Relaxed structures from a DFT study of interstitial O near the interface of amorphous HfO2 on monolayer MoS2

They can include metastable forms and reference structures, such as a clean host or a free molecule. Learned potentials proposed many of the starting structures, and made any amorphous part.

A periodic cell (H8Hf46Mo16O97S32, charge -1, net moment 1 μB), relaxed in HSE06+D3(BJ):
199
Lattice="12.6898 0 0 0 10.9897 0 0 0 19.6023" pbc="T T T"
S 1.095 7.023 1.529
S 10.619 7.007 1.542
S 4.263 7.061 1.546
S 2.7 9.814 1.537
S 12.219 9.8 1.53
S 1.086 1.545 1.571
S 4.252 1.566 1.561
S 7.395 1.588 1.571
S 2.661 4.28 1.568
S 5.839 4.299 1.562
S 9.048 4.274 1.607
S 12.181 4.255 1.584
S 7.453 7.053 1.551
S 5.861 9.826 1.576
S 9.039 9.864 1.608
S 10.579 1.532 1.666
Mo 2.676 0.647 3.101
Mo 12.241 0.592 3.121
Mo 5.825 0.664 3.124
Mo 1.088 3.367 3.123
Mo 4.256 3.39 3.1
Mo 7.411 3.409 3.121
Mo 2.685 6.127 3.075
Mo 5.848 6.143 3.079
Mo 9.026 6.128 3.101
Mo 12.208 6.109 3.088
Mo 10.672 8.837 3.064
Mo 1.115 8.863 3.055
Mo 4.273 8.891 3.083
Mo 7.433 8.88 3.086
Mo 8.899 0.708 3.189
Mo 10.616 3.382 3.168
S 2.687 4.312 4.635
S 5.823 4.342 4.635
S 1.119 7.039 4.605
S 10.623 7.034 4.619
S 4.266 7.058 4.609
S 7.431 7.06 4.619
S 9.047 9.749 4.585
S 12.24 9.734 4.595
S 2.682 9.784 4.615
S 5.852 9.787 4.641
S 1.101 1.531 4.652
S 10.616 1.508 4.69
S 4.238 1.567 4.651
S 7.336 1.633 4.687
S 9.011 4.322 4.673
S 12.217 4.312 4.667
O 7.191 1.79 6.179
H 9.035 10.108 6.657
H 11.366 7.386 6.908
O 2.534 1.963 7.228
H 9.196 3.319 7.163
O 12.142 2.536 7.338
O 12.02 10.64 7.287
H 6.347 5.366 7.42
O 12.215 7.469 7.352
O 9.295 10.689 7.377
Hf 10.811 1.154 7.546
O 6.772 6.23 7.53
O 1.652 4.71 7.618
O 3.687 6.567 7.635
O 5.355 3.832 7.782
O 4.352 9.728 7.814
O 9.178 2.774 7.961
O 1.959 9.708 7.975
Hf 3.135 0.446 8.316
O 5.188 1.013 8.274
Hf 1.107 2.802 8.342
Hf 3.642 4.685 8.285
O 11.078 4.973 8.333
Hf 0.017 9.235 8.41
Hf 6.637 2.491 8.498
O 7.622 8.918 8.463
Hf 0.16 5.773 8.56
Hf 3.301 8.166 8.633
Hf 6.028 10.148 8.826
O 1.347 7.459 9.072
O 7.555 0.59 9.213
Hf 7.264 6.989 9.226
O 1.108 1.065 9.31
O 10.539 0.642 9.445
O 9.156 6.362 9.43
O 10.771 8.771 9.408
Hf 9.17 9.994 9.389
O 7.565 4.283 9.491
O 3.024 3.16 9.587
Hf 9.679 4.332 9.579
O 5.358 8.022 9.558
O 0.629 4.21 9.889
O 3.748 5.499 10.169
O 3.214 0.112 10.323
O 6.047 2.464 10.438
O 12.258 6.488 10.447
O 0.5 9.651 10.365
O 11.183 3.128 10.576
O 3.125 8.232 10.756
O 8.51 8.477 10.842
O 5.838 10.503 10.756
Hf 10.275 7.281 10.929
O 8.632 2.588 11.027
O 6.547 6.129 11.026
Hf 1.229 0.463 11.194
Hf 0.934 7.883 11.178
Hf 10.37 1.506 11.31
Hf 4.689 6.914 11.281
O 8.936 10.87 11.297
Hf 7.161 1.004 11.369
Hf 3.009 3.941 11.45
O 10.327 5.278 11.373
Hf 6.914 4.067 11.486
Hf 12.261 4.614 11.62
Hf 4.096 10.129 11.847
O 1.568 5.365 11.968
O 1.857 2.246 12.094
O 11.703 8.198 12.121
O 12.111 0.711 12.199
O 4.958 4.171 12.262
O 5.29 8.534 12.475
O 2.136 10.181 12.486
Hf 8.334 9.252 12.743
O 4.595 0.566 13.038
O 6.929 2.362 13.004
O 8.234 4.63 13.015
O 9.347 7.346 12.982
O 1.593 7.826 13.027
O 3.84 6.472 13.124
O 7.183 10.815 13.137
O 9.883 1.639 13.295
O 12.386 3.541 13.363
O 10.021 9.78 13.519
O 2.856 3.975 13.675
O 12.273 6.116 13.671
Hf 1.855 6.019 13.982
Hf 11.125 7.9 14.049
Hf 11.253 0.307 14.13
Hf 1.391 2.549 14.13
Hf 8.612 2.977 14.249
O 6.102 5.916 14.186
Hf 5.093 7.692 14.319
Hf 5.977 0.85 14.405
Hf 4.718 4.432 14.417
Hf 8.137 6.239 14.385
O 7.261 8.268 14.377
Hf 1.675 9.397 14.377
O 12.33 9.541 14.52
O 1.773 0.484 14.657
O 3.631 9.045 14.824
O 4.875 2.467 15.111
O 10.084 6.151 15.135
Hf 11.646 4.743 15.176
O 12.521 1.709 15.33
O 1.016 4.509 15.315
O 10.264 3.236 15.432
O 1.417 7.485 15.37
O 7.607 1.744 15.506
O 7.905 4.497 15.499
O 3.517 5.791 15.458
O 5.787 10.263 15.637
O 10.267 0.488 15.805
O 10.05 8.669 15.887
O 2.342 2.539 16.088
O 5.316 7.765 16.344
O 12.073 6.461 16.464
O 7.932 6.916 16.483
O 5.37 4.475 16.575
Hf 7.133 8.868 16.556
O 1.728 9.626 16.629
Hf 1.365 0.67 16.699
Hf 3.969 9.461 16.831
Hf 11.309 2.035 17.018
Hf 4.318 2.407 17.072
O 11.92 4.014 17.145
Hf 10.274 7.083 17.128
Hf 0.918 7.669 17.248
O 8.16 10.464 17.157
O 3.423 0.482 17.274
Hf 1.31 3.928 17.28
Hf 7.285 5.034 17.316
O 12.159 0.084 17.397
Hf 3.885 5.934 17.436
Hf 10.355 10.143 17.357
Hf 7.83 1.504 17.475
O 1.729 5.861 17.846
O 3.139 7.864 17.781
O 5.886 1.523 17.881
O 11.741 8.422 17.922
O 0.638 2.159 17.991
O 3.337 3.939 18.024
O 7.898 3.388 18.104
O 5.725 9.395 18.119
O 9.824 1.228 18.167
O 9.247 5.614 18.211
O 9.146 8.495 18.314
O 5.737 6.032 18.512
H 5.913 10.244 18.532
H 9.61 4.841 18.648
H 5.909 6.765 19.108
H 9.073 8.394 19.264

A periodic cell (H8Hf46Mo16O97S32, charge -2), relaxed in HSE06+D3(BJ):
199
Lattice="12.6898 0 0 0 10.9897 0 0 0 19.6023" pbc="T T T"
S 1.529 1.348 1.528
S 7.836 1.341 1.477
S 4.668 1.357 1.542
S 11.056 1.353 1.499
S 6.248 4.098 1.527
S 9.45 4.081 1.495
S 12.641 4.089 1.51
S 1.532 6.84 1.528
S 7.835 6.842 1.514
S 11.039 6.827 1.486
S 3.118 9.6 1.54
S 6.263 9.585 1.547
S 9.454 9.59 1.501
S 12.646 9.59 1.492
S 3.103 4.097 1.567
S 4.662 6.864 1.582
Mo 9.447 0.43 3.003
Mo 12.622 0.423 3.044
Mo 7.858 3.174 3.025
Mo 11.037 3.183 3.039
Mo 9.438 5.918 3.02
Mo 12.623 5.923 3.041
Mo 11.046 8.67 3.014
Mo 3.095 0.435 3.084
Mo 6.273 0.432 3.054
Mo 1.511 3.173 3.08
Mo 4.69 3.181 3.09
Mo 3.095 5.927 3.097
Mo 6.27 5.926 3.07
Mo 1.521 8.672 3.054
Mo 4.688 8.684 3.1
Mo 7.867 8.674 3.053
S 7.885 1.334 4.533
S 11.012 6.837 4.545
S 1.483 1.332 4.6
S 4.696 1.343 4.619
S 11.007 1.342 4.564
S 3.098 4.089 4.632
S 6.301 4.09 4.6
S 9.44 4.092 4.569
S 12.602 4.106 4.588
S 1.496 6.846 4.607
S 4.696 6.839 4.63
S 7.877 6.84 4.585
S 3.085 9.59 4.621
S 6.298 9.599 4.616
S 9.47 9.592 4.558
S 12.617 9.576 4.565
H 11.334 7.403 6.873
O 7.379 2.337 6.983
O 2.458 1.99 7.213
O 12.203 2.54 7.192
O 11.787 10.588 7.229
O 9.115 0.025 7.349
H 8.314 0.566 7.252
H 8.292 2.602 7.269
O 12.181 7.516 7.313
H 6.204 5.483 7.367
O 6.62 6.342 7.526
O 1.531 4.798 7.566
O 3.519 6.739 7.586
Hf 10.778 1.297 7.681
O 5.082 4.032 7.691
O 4.21 9.783 7.832
O 1.799 9.758 7.974
O 9.55 2.808 8.161
Hf 2.965 0.472 8.331
O 4.977 1.043 8.332
Hf 1.052 2.88 8.3
Hf 3.452 4.888 8.286
O 11.01 5.119 8.35
Hf 12.519 9.289 8.396
Hf 6.211 2.652 8.526
O 7.487 9.007 8.451
Hf 0.069 5.855 8.589
Hf 3.152 8.264 8.683
Hf 5.88 10.195 8.885
O 1.228 7.537 9.134
Hf 7.147 7.09 9.218
O 7.399 0.588 9.299
O 0.973 1.151 9.296
O 8.989 6.373 9.411
O 10.609 8.76 9.355
Hf 9.056 10.085 9.364
O 7.417 4.24 9.483
Hf 9.573 4.296 9.476
O 10.586 0.56 9.55
O 2.95 3.264 9.566
O 5.224 8.102 9.594
O 0.551 4.269 9.888
O 3.551 5.643 10.179
O 3.043 0.155 10.35
O 0.332 9.735 10.362
O 12.15 6.544 10.484
O 5.861 2.506 10.583
O 11.095 3.15 10.593
O 3.003 8.315 10.821
O 8.372 8.518 10.819
O 5.652 10.566 10.808
Hf 10.128 7.283 10.887
O 6.423 6.172 10.996
O 8.501 2.618 11.113
Hf 1.07 0.525 11.186
Hf 0.783 7.985 11.198
Hf 10.243 1.545 11.328
Hf 4.578 6.961 11.314
O 8.83 10.896 11.304
Hf 7.031 1.049 11.375
Hf 2.867 4.005 11.436
O 10.212 5.308 11.367
Hf 6.809 4.108 11.479
Hf 12.129 4.656 11.609
Hf 3.929 10.161 11.874
O 1.437 5.397 12.002
O 1.722 2.309 12.089
O 11.537 8.256 12.113
O 11.992 0.775 12.256
O 4.817 4.301 12.252
O 5.178 8.588 12.494
O 1.945 10.226 12.496
Hf 8.209 9.294 12.725
O 8.109 4.675 13.03
O 9.197 7.384 12.973
O 4.41 0.562 13.125
O 6.776 2.409 13.067
O 1.436 7.871 13.052
O 7.052 10.856 13.139
O 3.702 6.555 13.163
O 9.758 1.664 13.326
O 12.25 3.596 13.381
O 9.883 9.823 13.535
O 2.735 4.007 13.683
O 12.143 6.173 13.695
Hf 1.727 6.062 13.991
Hf 10.979 7.94 14.027
Hf 11.123 0.34 14.147
Hf 1.254 2.595 14.129
Hf 8.475 3.007 14.248
O 5.968 5.973 14.198
Hf 4.98 7.761 14.338
Hf 5.847 0.886 14.412
Hf 4.592 4.472 14.407
Hf 8.003 6.277 14.381
O 7.142 8.317 14.394
Hf 1.534 9.439 14.395
O 12.19 9.563 14.548
O 1.63 0.522 14.676
O 3.493 9.087 14.844
O 4.745 2.511 15.119
O 9.953 6.194 15.133
Hf 11.515 4.781 15.175
O 12.39 1.755 15.349
O 0.886 4.548 15.323
O 1.302 7.521 15.397
O 7.484 1.783 15.534
O 10.131 3.279 15.451
O 7.772 4.527 15.501
O 3.38 5.802 15.476
O 5.67 10.29 15.653
O 10.136 0.53 15.829
O 9.885 8.717 15.893
O 2.208 2.578 16.099
O 5.194 7.807 16.369
O 11.939 6.501 16.482
O 7.795 6.933 16.476
O 5.244 4.504 16.588
Hf 7.026 8.903 16.572
Hf 1.232 0.712 16.713
O 1.591 9.666 16.657
Hf 3.844 9.501 16.846
Hf 11.175 2.078 17.029
Hf 4.189 2.454 17.069
Hf 10.126 7.118 17.11
O 11.79 4.056 17.156
O 8.029 10.519 17.185
O 3.296 0.523 17.285
Hf 1.175 3.969 17.286
Hf 7.159 5.063 17.311
Hf 0.776 7.708 17.256
O 12.025 0.123 17.415
Hf 3.755 5.969 17.433
Hf 10.214 10.182 17.365
Hf 7.704 1.551 17.493
O 3.016 7.899 17.8
O 5.755 1.574 17.899
O 1.591 5.904 17.856
O 11.567 8.468 17.932
O 0.51 2.201 18.011
O 3.203 3.982 18.03
O 7.783 3.432 18.129
O 5.592 9.462 18.136
O 9.699 1.275 18.194
O 9.126 5.652 18.215
O 8.923 8.503 18.266
O 5.623 6.063 18.503
H 5.78 10.34 18.488
H 9.496 4.87 18.63
H 5.775 6.828 19.062
H 8.807 8.357 19.205

A periodic cell (H8Hf46Mo16O97S32, charge -2), relaxed in HSE06+D3(BJ):
199
Lattice="12.6898 0 0 0 10.9897 0 0 0 19.6023" pbc="T T T"
S 1.557 1.613 1.493
S 4.702 1.621 1.525
S 7.857 1.609 1.478
S 11.068 1.615 1.474
S 9.477 4.337 1.496
S 12.657 4.344 1.494
S 3.134 4.364 1.548
S 6.279 4.356 1.524
S 1.554 7.092 1.505
S 7.858 7.095 1.505
S 11.058 7.078 1.468
S 12.668 9.845 1.453
S 3.144 9.86 1.51
S 6.288 9.864 1.53
S 9.47 9.859 1.466
S 4.695 7.124 1.559
Mo 9.469 0.691 2.989
Mo 12.646 0.68 3.002
Mo 7.886 3.439 3.022
Mo 11.064 3.433 3.032
Mo 9.465 6.18 3.013
Mo 12.645 6.18 3.024
Mo 1.544 8.931 3.022
Mo 7.891 8.937 3.028
Mo 11.066 8.931 2.98
Mo 3.119 0.699 3.054
Mo 6.296 0.701 3.055
Mo 1.536 3.433 3.053
Mo 4.713 3.439 3.075
Mo 3.122 6.192 3.079
Mo 6.292 6.189 3.062
Mo 4.713 8.947 3.072
S 7.914 1.613 4.541
S 11.04 1.576 4.542
S 11.041 7.111 4.525
S 9.495 9.847 4.531
S 12.641 9.835 4.526
S 1.503 1.59 4.56
S 4.708 1.602 4.606
S 3.119 4.349 4.613
S 6.318 4.352 4.592
S 9.473 4.354 4.562
S 12.632 4.358 4.576
S 1.52 7.112 4.584
S 4.717 7.112 4.614
S 7.899 7.111 4.573
S 3.106 9.855 4.591
S 6.32 9.856 4.593
H 11.253 7.311 6.992
H 7.728 0.679 7.061
O 6.776 0.939 7.072
O 2.327 1.834 7.196
O 12.046 2.485 7.272
H 9.719 3.4 7.283
O 11.931 10.515 7.286
H 6.286 5.468 7.419
O 12.129 7.382 7.379
O 6.764 6.3 7.539
O 3.512 6.562 7.526
O 9.169 10.831 7.477
O 1.498 4.65 7.591
Hf 10.732 1.038 7.683
O 5.209 3.904 7.693
O 9.324 2.808 7.938
O 4.266 9.704 7.929
O 1.845 9.586 8.001
Hf 3.487 4.701 8.219
Hf 0.97 2.736 8.308
Hf 2.914 0.366 8.369
O 10.987 4.93 8.39
O 4.794 1.174 8.501
O 7.418 9.012 8.503
Hf 12.588 9.149 8.453
Hf 5.998 10.494 8.514
Hf 6.363 2.521 8.557
Hf 0.062 5.719 8.598
Hf 3.233 8.073 8.699
O 1.261 7.366 9.125
O 0.934 1.022 9.337
Hf 7.11 7.116 9.265
O 7.471 0.771 9.41
O 10.608 8.718 9.39
Hf 9.052 10.039 9.355
O 2.904 3.13 9.508
O 7.443 4.114 9.489
O 8.976 6.279 9.463
O 10.557 0.559 9.588
Hf 9.532 4.281 9.604
O 5.135 7.672 9.594
O 0.607 4.155 9.991
O 3.478 5.51 10.098
O 2.99 0.047 10.355
O 12.101 6.44 10.446
O 0.377 9.563 10.411
O 5.823 2.482 10.549
O 11.051 3.092 10.62
O 5.691 10.45 10.574
O 3.007 8.159 10.848
O 8.357 8.435 10.826
Hf 10.111 7.248 10.907
O 6.503 6.069 11.05
Hf 1.07 0.384 11.236
O 8.488 2.597 11.192
Hf 0.83 7.776 11.211
Hf 2.694 3.935 11.327
Hf 4.586 6.683 11.349
O 8.78 10.843 11.332
Hf 6.909 0.955 11.398
Hf 10.192 1.481 11.39
O 10.178 5.247 11.412
Hf 6.787 4.04 11.502
Hf 12.086 4.591 11.649
Hf 4.012 10.014 11.729
O 1.389 5.455 11.978
O 1.662 2.22 12.082
O 11.552 8.134 12.127
O 4.741 4.398 12.167
O 11.964 0.674 12.28
O 5.227 8.437 12.418
O 2.066 10.171 12.532
Hf 8.205 9.24 12.722
O 4.584 0.481 12.907
O 9.19 7.328 12.99
O 6.71 2.391 13.071
O 8.09 4.624 13.057
O 1.406 7.823 13.085
O 7.078 10.801 13.185
O 3.67 6.505 13.278
O 9.748 1.598 13.381
O 12.219 3.525 13.388
O 9.894 9.746 13.534
O 2.673 3.96 13.611
O 12.12 6.088 13.711
Hf 1.692 6.004 14.02
Hf 10.978 7.877 14.035
Hf 1.23 2.532 14.13
Hf 11.118 0.258 14.178
Hf 8.45 2.953 14.249
O 5.94 5.924 14.219
Hf 4.999 7.754 14.311
Hf 5.812 0.838 14.401
Hf 4.525 4.449 14.374
Hf 7.986 6.222 14.393
O 7.144 8.269 14.404
Hf 1.551 9.388 14.391
O 12.196 9.494 14.568
O 1.621 0.474 14.679
O 3.501 9.047 14.854
O 4.677 2.456 15.068
Hf 11.482 4.719 15.203
O 9.934 6.144 15.152
O 0.846 4.469 15.328
O 12.371 1.69 15.363
O 1.317 7.46 15.42
O 7.448 1.72 15.516
O 10.1 3.22 15.474
O 7.761 4.474 15.517
O 3.285 5.619 15.536
O 5.652 10.239 15.649
O 10.116 0.466 15.856
O 9.861 8.673 15.923
O 2.19 2.524 16.099
O 5.18 7.749 16.352
O 11.928 6.449 16.485
O 7.774 6.884 16.495
O 5.224 4.421 16.6
Hf 7.015 8.849 16.565
Hf 1.222 0.654 16.721
O 1.591 9.61 16.671
Hf 3.833 9.434 16.856
Hf 11.158 2.016 17.045
Hf 4.174 2.41 17.049
Hf 10.116 7.071 17.123
O 11.767 3.998 17.179
O 8.005 10.46 17.219
O 3.287 0.468 17.28
Hf 1.157 3.91 17.292
Hf 7.132 5.007 17.316
Hf 0.77 7.65 17.271
O 12.013 0.067 17.436
Hf 10.2 10.127 17.402
Hf 7.688 1.498 17.476
Hf 3.724 5.881 17.455
O 3.006 7.826 17.809
O 5.741 1.524 17.873
O 1.563 5.837 17.894
O 11.572 8.412 17.945
O 0.497 2.143 18.019
O 7.763 3.377 18.134
O 3.179 3.901 18.06
O 5.588 9.366 18.145
O 9.679 1.222 18.212
O 9.104 5.606 18.22
O 8.943 8.452 18.31
O 5.591 6.02 18.515
H 5.794 10.222 18.534
H 9.48 4.818 18.618
H 5.733 6.843 18.989
H 8.785 8.232 19.229

A periodic cell (H8Hf46Mo16O97S32, charge +1, net moment 1 μB), relaxed in HSE06+D3(BJ):
199
Lattice="12.6898 0 0 0 10.9897 0 0 0 19.6023" pbc="T T T"
S 1.123 1.462 1.589
S 4.279 1.474 1.566
S 7.477 1.474 1.616
S 10.658 1.48 1.618
S 2.707 4.199 1.594
S 5.878 4.22 1.564
S 9.085 4.216 1.59
S 12.236 4.199 1.595
S 1.134 6.95 1.566
S 4.293 6.966 1.576
S 7.48 6.967 1.568
S 10.653 6.954 1.569
S 2.721 9.718 1.569
S 5.883 9.705 1.578
S 9.06 9.734 1.586
S 12.237 9.721 1.56
Mo 5.847 0.54 3.104
Mo 9.077 0.542 3.139
Mo 12.241 0.542 3.129
Mo 2.709 0.556 3.12
Mo 1.13 3.284 3.138
Mo 4.306 3.296 3.112
Mo 7.469 3.344 3.108
Mo 10.652 3.31 3.148
Mo 2.72 6.04 3.109
Mo 12.239 6.044 3.108
Mo 5.885 6.052 3.097
Mo 9.062 6.051 3.107
Mo 1.134 8.784 3.091
Mo 4.303 8.792 3.108
Mo 7.471 8.799 3.102
Mo 10.652 8.793 3.092
S 7.43 1.49 4.569
S 2.734 4.211 4.649
S 5.884 4.237 4.642
S 1.143 6.958 4.633
S 4.309 6.962 4.636
S 7.471 6.974 4.634
S 10.644 6.966 4.627
S 2.712 9.698 4.636
S 9.062 9.678 4.635
S 12.245 9.678 4.614
S 1.13 1.449 4.66
S 4.294 1.467 4.653
S 10.65 1.462 4.675
S 9.052 4.239 4.665
S 12.244 4.233 4.663
S 5.886 9.705 4.651
O 7.381 1.514 6.058
H 8.459 0.156 7.004
H 11.243 7.408 7.069
O 2.52 1.978 7.168
H 9.251 3.356 7.176
O 11.983 10.64 7.247
O 12.166 2.581 7.268
O 12.163 7.489 7.333
O 9.302 10.802 7.311
H 6.36 5.405 7.462
O 6.773 6.279 7.541
Hf 10.86 1.192 7.618
O 1.658 4.757 7.589
O 3.682 6.622 7.608
O 5.356 3.872 7.759
O 4.339 9.774 7.791
O 1.94 9.745 7.938
O 9.196 2.79 7.957
Hf 3.118 0.481 8.3
O 5.168 1.063 8.272
Hf 1.121 2.846 8.313
Hf 3.648 4.741 8.279
O 11.057 5.005 8.316
O 7.601 8.994 8.449
Hf 0.004 9.252 8.4
Hf 6.601 2.548 8.597
Hf 0.147 5.8 8.553
Hf 3.286 8.213 8.621
Hf 5.998 10.197 8.841
O 1.328 7.5 9.037
O 7.544 0.647 9.18
Hf 7.259 7.07 9.236
O 1.092 1.107 9.279
O 9.134 6.388 9.427
O 10.747 8.796 9.37
Hf 9.165 10.036 9.372
O 10.6 0.633 9.487
O 3.014 3.196 9.549
O 7.548 4.294 9.508
Hf 9.669 4.366 9.581
O 5.342 8.085 9.555
O 0.607 4.236 9.858
O 3.752 5.529 10.158
O 3.2 0.135 10.303
O 0.484 9.684 10.343
O 12.253 6.52 10.434
O 6.006 2.503 10.485
O 11.166 3.154 10.565
O 3.103 8.257 10.74
O 8.5 8.514 10.818
O 5.837 10.559 10.768
Hf 10.265 7.31 10.919
O 8.614 2.61 11.034
O 6.537 6.179 11.018
Hf 1.212 0.496 11.176
Hf 0.924 7.92 11.165
Hf 10.364 1.538 11.329
Hf 4.672 6.955 11.279
O 8.92 10.902 11.277
Hf 7.16 1.046 11.403
Hf 3.011 3.96 11.441
O 10.323 5.309 11.363
Hf 6.907 4.123 11.514
Hf 12.258 4.64 11.613
Hf 4.086 10.174 11.847
O 1.571 5.377 11.949
O 1.854 2.275 12.074
O 11.69 8.234 12.104
O 12.11 0.745 12.209
O 4.953 4.22 12.265
O 5.276 8.576 12.467
O 2.121 10.217 12.47
Hf 8.328 9.282 12.734
O 4.593 0.608 13.035
O 6.917 2.405 13.02
O 8.234 4.665 13.022
O 9.336 7.379 12.968
O 1.578 7.854 13.013
O 3.831 6.513 13.124
O 7.192 10.855 13.151
O 9.871 1.664 13.304
O 12.378 3.562 13.351
O 10.015 9.812 13.511
O 12.267 6.137 13.645
O 2.856 3.995 13.662
Hf 1.852 6.044 13.967
Hf 11.122 7.928 14.032
Hf 11.249 0.332 14.135
Hf 1.389 2.572 14.121
O 6.094 5.945 14.192
Hf 8.609 3.011 14.262
Hf 5.089 7.728 14.312
Hf 5.968 0.886 14.412
Hf 4.712 4.457 14.421
Hf 8.129 6.276 14.386
O 7.254 8.305 14.371
Hf 1.67 9.426 14.365
O 12.324 9.565 14.52
O 1.769 0.512 14.655
O 3.629 9.083 14.816
O 4.874 2.499 15.128
O 10.078 6.18 15.121
Hf 11.644 4.769 15.158
O 12.52 1.738 15.336
O 1.011 4.531 15.301
O 10.26 3.266 15.439
O 1.431 7.51 15.356
O 7.6 1.778 15.514
O 7.901 4.532 15.51
O 3.505 5.8 15.459
O 5.783 10.301 15.644
O 10.261 0.522 15.815
O 10.042 8.704 15.884
O 2.342 2.566 16.09
O 5.31 7.799 16.343
O 12.073 6.498 16.43
O 7.924 6.952 16.485
Hf 7.128 8.91 16.541
O 5.365 4.504 16.599
O 1.724 9.652 16.624
Hf 1.361 0.698 16.697
Hf 3.958 9.487 16.824
Hf 11.306 2.067 17.019
Hf 4.313 2.429 17.085
O 11.916 4.05 17.143
Hf 10.272 7.106 17.104
Hf 0.915 7.695 17.228
O 8.158 10.496 17.184
O 3.416 0.509 17.29
Hf 1.304 3.956 17.269
Hf 7.272 5.072 17.317
O 12.154 0.113 17.411
Hf 3.876 5.956 17.43
Hf 10.354 10.167 17.35
Hf 7.831 1.542 17.474
O 3.139 7.89 17.792
O 5.887 1.545 17.912
O 1.718 5.888 17.851
O 11.741 8.436 17.928
O 0.636 2.192 18.002
O 3.33 3.963 18.044
O 7.878 3.427 18.132
O 5.719 9.443 18.123
O 9.819 1.274 18.189
O 9.255 5.647 18.223
O 9.15 8.511 18.314
H 5.906 10.333 18.449
H 9.633 4.829 18.55
O 5.729 6.106 18.531
H 5.892 6.972 18.916
H 9.098 8.328 19.251
